Calculated properties

[ωB97X-D3(BJ)] the reactant complex of the gas-phase ligand exchange GaH2F + AlH3 → GaH3 + AlH2F, singlet: aluminum–fluorine distance for the bond that the reaction forms = 3.60 Å, Mayer bond order of the Al–F bond formed in the reaction = 0.00
[r²SCAN] Ti substituting for Ni at the coincidence interface of NiAl(110) with Ta-terminated WC-type TaN(0001), one solute atom per 1.51 nm², matched at 13:20 surface cells, rotated by 16.1°, TaN strained by 1.5% and -0.6% (remark: not checked against measurements; an idealized interface, with no sites tried inside the TaN; the host has moments that may be an artifact; the conductor would break within itself first): fracture-surface segregation energy of a substitutional solute relative to bulk NiAl, solute on the NiAl side (negative if bound) = -0.99 eV
[optB88-vdW//rev-vdW-DF2] the reaction Al(N(CH3)2)3* → Al(N(CH3)2)2* + N(CH3)2* on Al/Ni-terminated NiAl(110) precovered with 2.4 dmap per nm², 1.64 nm² cell, dmap: 1-dimethylamino-2-propoxide (remark: the same calculation in rev-vdW-DF2 missed its lab check on clean surfaces' barriers; the surface itself rearranges; the layer rearranges into a higher form than its reference, and a lower one may exist; the layer has a lower arrangement that the search missed): barrier height from the adsorbed reactant to the transition state = 0.83 eV
[r²SCAN with half a core hole] non-crystalline Ga-Zn oxide of metal composition Ga:Zn = 1:5, O atom (neighbours Ga at 1.83 Å (which has 4 O), Zn at 2.04 Å (4 O), Zn at 2.08 Å (4 O), Zn at 2.23 Å (5 O); 3.88 Å from the defect) at an O vacancy (charge +2; the missing O was bonded to 4 Zn; nearest metals Zn at 1.6 Å, Zn at 1.9 Å, Zn at 2.2 Å, Zn at 2.5 Å and Zn at 3.1 Å) (remark: such values missed their lab check; a learned potential made the glass; includes a lasting rearrangement of the glass): chemical shift of the O K absorption edge onset vs. the same atom with the defect absent = -0.42 eV, shift of the intensity-weighted mean energy of the O K-edge absorption vs. the same atom with the defect absent = -0.08 eV